Calculated properties

Crystal; Symmetry; System; Theory; dc resistivity ρ at T = 600 K (DMFT) [μΩ cm]; DMFT thermopower in the paramagnetic state at 600 K [μV K⁻¹]
V₂Mn₃Fe₄Si₃; #44; double counting: fixed, bands: r2scan, kelvin: 600; r²SCAN+DMFT at 600 K with a fixed double counting, paramagnetic, with an assumed rate for phonons; 540; -69